Within HSE06, Sb on Si's site next to a vacancy of Si in diamond cubic Si in Fd-3m (charge -2, spin 1/2, about D3d symmetry) (remark: probably depends on the cell's size; sensitive to the k-mesh) is found to have a summed spin population Σρ(Sb) of 0.07 electrons and a summed spin population Σρ(Si) of 0.93 electrons.